Ag2SiTe2Se (Cmc21) was studied in r2SCAN+rVV10, where its average Bader volume of Ag equals 24.0 Å3, its average Bader volume of Si equals 14.2 Å3, its average Bader volume of Te equals 37.2 Å3 and its average Bader volume of Se equals 30.5 Å3.
KPdCl2F (P4/mmm, tetragonal) was studied in r²SCAN, where its average Bader volume of K equals 20.7 Å3, its average Bader volume of Pd equals 14.8 Å3, its average Bader volume of Cl equals 27.0 Å3 and its average Bader volume of F equals 15.3 Å3.
K5(AsO4)F2 (Amm2, orthorhombic) was studied in r²SCAN, where its average Bader volume of K equals 19.9 Å3, its average Bader volume of As equals 8.3 Å3, its average Bader volume of O equals 18.8 Å3 and its average Bader volume of F equals 18.1 Å3.
Within r²SCAN, LuZrF7 (P21, monoclinic) is found to have an average Bader volume of Lu of 11.2 Å3, an average Bader volume of Zr of 9.9 Å3 and an average Bader volume of F of 15.4 Å3.
Within r²SCAN, IrWO6 (P21/c, monoclinic) is found to have an average Bader volume of Ir of 10.3 Å3, an average Bader volume of W of 8.7 Å3 and an average Bader volume of O of 13.7 Å3.
Within r2SCAN+rVV10, K2LaAcTe4 (P2/m) is found to have an average Bader volume of K of 22.8 Å3, an average Bader volume of La of 24.1 Å3, an average Bader volume of Ac of 27.5 Å3 and an average Bader volume of Te of 54.9 Å3.
Rb3CaCe3Se8 (R-3m, rhombohedral) was studied in r2SCAN+rVV10, where its average Bader volume of Rb equals 29.6 Å3, its average Bader volume of Ca equals 14.1 Å3, its average Bader volume of Ce equals 20.1 Å3 and its average Bader volume of Se equals 40.3 Å3.
Within r²SCAN, SrAlF5 (P21/c, monoclinic) is found to have an average Bader volume of Sr of 16.3 Å3, an average Bader volume of Al of 3.0 Å3 and an average Bader volume of F of 13.8 Å3.
Zr3Ni6Si5 (Pmmn, orthorhombic) was studied in r²SCAN, where its average Bader volume of Zr equals 13.0 Å3, its average Bader volume of Ni equals 12.9 Å3 and its average Bader volume of Si equals 14.4 Å3.
Within r²SCAN, RbCu3S2 (C2/m, monoclinic) is found to have an average Bader volume of Rb of 26.0 Å3, an average Bader volume of Cu of 12.8 Å3 and an average Bader volume of S of 23.6 Å3.
Y4RuZn3 (P4/mmm) was studied in r²SCAN, where its average Bader volume of Y equals 16.7 Å3, its average Bader volume of Ru equals 28.0 Å3 and its average Bader volume of Zn equals 26.7 Å3.
Within r²SCAN, Ba2HfTiO6 (Fm-3m, cubic) is found to have an average Bader volume of Ba of 21.1 Å3, an average Bader volume of Hf of 9.8 Å3, an average Bader volume of Ti of 6.9 Å3 and an average Bader volume of O of 12.8 Å3.